Fe4Ag3Pt2 in No. 44, lattice fixed to that of Fe4Ni3Pt2 by PBEsol → average nearest-neighbor distance ⟨dNN⟩ 2.434 angstrom, ⟨dNN⟩ (Ag site, 12-fold coordination) 2.607 angstrom